r2SCAN predicts that LiMgPdPt [F-43m] has a formation energy of -0.67 eV atom⁻¹.
r²SCAN+rVV10 predicts that Na3Li(SO4)2 [No. 164] has a formation energy of -2.01 eV atom⁻¹.
r²SCAN+rVV10 predicts that rubidium potassium gold antimonide (RbK2Au3Sb2) [No. 166] has a formation energy of -0.52 eV atom⁻¹.
r2SCAN gives MgIn2Si2O8 [P21/c] a formation energy of -2.57 eV atom⁻¹.